Computed values

tetragonal Al3 Nb1 (I4/mmm), Ti_Al, Al 4d site, D0_22 structure by PBEsol (remark: not checked against measurements) => formation energy above that of the most favorable Ti site, at the Al-rich extreme where the formation energy of a native defect falls to zero 3.58 eV, formation energy above that of the most favorable Ti site, at the Nb-rich extreme where the formation energy of a native defect falls to zero 0.41 eV, formation energy relative to the most stable Ti site, at the midpoint of the chemical potential range 1.53 eV
monoclinic Al1 Cu1 (C2/m), Ti_Cu, Cu site, Wyckoff position 4i, nearest neighbor Al at 2.49 Å, β = 125° by PBEsol (remark: not checked against measurements) => formation energy above that of the most favorable Ti site, at the Cu-rich extreme where the formation energy of a native defect falls to zero 0.37 eV, formation energy above that of the most favorable Ti site, at the Al-rich extreme where the formation energy of a native defect falls to zero 0.00 eV, formation energy relative to the most stable Ti site, at the midpoint of the chemical potential range 0.00 eV
cubic Al3 Sc1 (Pm-3m), Ti_Sc by PBEsol (remark: not checked against measurements) => formation energy above that of the most favorable Ti site, at the Al-rich extreme where the formation energy of a native defect falls to zero 0.00 eV, formation energy above that of the most favorable Ti site, at the Sc-rich extreme where the formation energy of a native defect falls to zero 0.45 eV, formation energy relative to the most stable Ti site, at the midpoint of the chemical potential range 0.00 eV
RuSi (Pm-3m), Ti on Ru's site by RPBE (remark: not checked against measurements; it's magnetic in only some functionals) => formation energy above that of the most favorable Ti site, at the Ru-rich extreme where the formation energy of a native defect falls to zero 1.97 eV, formation energy above that of the most favorable Ti site, at the Si-rich extreme where the formation energy of a native defect falls to zero 0.00 eV, formation energy relative to the most stable Ti site, at the midpoint of the chemical potential range 0.73 eV